Computed values

formula; symmetry; case; method; remark; magnetic moment [μB/atom]; lab value
VZnGa2; -; (100)-oriented slab, ~9 Å thick, outermost V replaced by Ti; vdW-DF-C09; -; 0.07; -
tetragonal Mn2AlSi (100); I4/mmm; 7.5 Å thin film; HSE06; -; 1.74; -
CePdSb; P63/mmc; (11-20) surface, 4.6 Å film; r2SCAN+SOC; -; 0.33; -
tetragonal La2Co2GeSi; P4mm; -; HSE06; doubtful: it relaxed to a cell whose proportions differ from the given one's by over 8%; 0.62; -
tetragonal FeWO4Cl; P4/nmm; -; r²SCAN; not the ground state; 0.71; -
cubic Mg3Gd (110); Fm-3m; 7.7 Å thin film; LDA (VWN); not the ground state; 1.87; -
Sc4Pd2Ag; -; (0001)-oriented slab, ~15 Å thick, indexed on the ordered crystal's axes, outermost Sc replaced by Er; PBEsol; -; 0.35; -
hexagonal MnPt3; P6_3/mmc; -; PBEsol; -; 1.00; MnPt3 (Cu3Au type, Pm-3m): saturation moment per atom = 1.03 μB (77 K)